First-principles data

formula  space group  method  total magnetic moment per atom [μB/atom]
Y2Re2I  P63/mmc, #194  r²SCAN+rVV10  0.00
HfTiGaC  P-3m1, #164  r2SCAN  0.00
RbZn4As3  P4/mmm, #123  HSE06  0.00
SrAgO2  P4/mmm, #123  r2SCAN  0.00
D023 HfAl3  I4/mmm  r2SCAN  0.00
K2AgPS4  I-4, #82  r2SCAN  0.00
LiTl2YF6  Fm-3m, #225  r²SCAN+rVV10  0.00
KBe(CO3)F  P3, #143  r2SCAN  0.00
CuGa2Si2As5  C2, #5  r2SCAN  0.00
Li2AlO2F  P63/mmc, #194  r2SCAN  0.00
CsCaAs  P4/nmm, #129  r²SCAN+rVV10  0.00
Ra2PdZrO6  P-3m1, #164  r2SCAN  0.00
Mg3ZnO4  I4/mmm, #139  HSE06  0.00
LiSbS2  P41212, #92  r²SCAN+rVV10  0.00
Sr3P2  P-3m1  r2SCAN  0.00
AlI2Br  Cmc21  r²SCAN+D4  0.00
Ba(N3)Br  P4/nmm  r2SCAN  0.00
ScInS2Cl2  Pmmn, #59  r2SCAN  0.00
LiBaIn3  I-4m2, #119  r2SCAN  0.00
ThRhAu  P4/nmm, #129  PBE  0.00
CsBiF4  Pnma  rev-vdW-DF2  0.00
silver tetrachloroaurate (AgAuCl4)  C2/c, #15  r²SCAN+rVV10  0.00
Si8BAs  P1, #1  r2SCAN  0.00
Zn8BN  P3m1, #156  r2SCAN  0.00
cesium perchlorate (CsClO4)  Pnma, #62  r2SCAN  0.00
InSiTe3  P-31m, #162  rev-vdW-DF2  0.00
SrC6H  R3m, #160  r²SCAN+rVV10  0.00
Rb2(NO2)Cl  Cm, #8  HSE06+D3  0.00
Lu2RhIr  P4/mmm, #123  r2SCAN  0.00
CsTlSb2O4  P-1, #2  r²SCAN+rVV10  0.00
LiMoSiAs  P4/nmm, #129  r2SCAN  0.00
Ac2NbO4N  Pnma, #62  r²SCAN+rVV10  0.00